Calculated properties

compound, space group, functional, remark, result
cubic Mg2Ir6B, No. 225, DFT-PBEsol, -, bulk modulus 256 GPa
monoclinic MnFeSi2, No. 4, r2SCAN+DMFT at 600 K with a fixed double counting, with mostly assumed scattering, paramagnet's electronic thermal conductivity at 600 K by DMFT 6.0 W/(m K)
trigonal ZrGa4C4, No. 164, DFT-r2SCAN, -, theoretical band gap 0.00 eV
orthorhombic K4SnSe4, No. 62, r2SCAN+rVV10, -, formation energy -1.21 eV per atom
InGa2Sb3, Cc, r2SCAN+rVV10, -, theoretical band gap 0.31 eV
cubic ScZrRu2, No. 225, "Meep, on r2SCAN", -, wire-grid extinction ratio at 248 nm 31.2 dB; wire-grid transmittance at 248 nm 52 %
orthorhombic SrZrSe3, No. 62, phonons at Γ and the response to a field (r2SCAN+rVV10), -, "static permittivity, as AMSET was given it 26.5; polar phonon's effective energy 25 meV"
Bi3InSe6, R3m, phonons at Γ and the response to a field (r2SCAN+rVV10), -, "static permittivity, as AMSET was given it 50.0; polar phonon's effective energy 20 meV"